Within r2SCAN+rVV10, BeCO3 (01-12) [P3121, #152] is found to have a γ_surf of 0.80 J/m2.
Within r²SCAN, the (101) surface of Sc2SiO5 [P-1] is found to have a γ_surf of 1.19 J/m2.
Within r²SCAN, Ni2Pt7 (015) [Immm, #71] is found to have a γ_surf of 1.67 J/m2.
Within r²SCAN, the (130) surface of Cs2GaAlSe4 [C2] is found to have a γ_surf of 0.17 J/m2.